Calculated properties

With DFT (PBEsol), we obtain for the manganese cobalt telluride MnCo4Te6 [R-3] (-2% biaxial strain parallel to (0001)) (remark: not the ground state) a density of states within about 0.4 eV of the Fermi level of 0.813 states/eV per atom, a spin polarisation near the Fermi level of -10.73 %, a largest spin moment on one atom of 2.763 μB, an energy relative to the unstrained cell of 6.951 meV/atom and a mean in-plane stress, positive in tension of -2.981 GPa. With DFT (PBEsol), we obtain for the zirconium tantalum carbide Zr3Ta4C7 [R3m] (-4.5% equibiaxial strain in (0001), other strain components zero) a density of states within about 0.4 eV of the Fermi level of 0.256 states/eV per atom, an energy relative to the unstrained cell of 116.1 meV/atom and a mean in-plane stress, positive in tension of -38.99 GPa. Calculations on the silver gold indium antimonide Ag7AuIn2Sb [Cm] with rMS-RPBEl yield a density of states within about 0.4 eV of the Fermi level of 0.297 states/eV per atom. Calculations on Cr2B [Fddd] (+2.4% biaxial strain in the (001) plane) with DFT (PBEsol) yield a density of states within about 0.4 eV of the Fermi level of 0.840 states/eV per atom, an energy relative to the unstrained cell of 20.70 meV/atom and a mean in-plane stress, positive in tension of 14.50 GPa.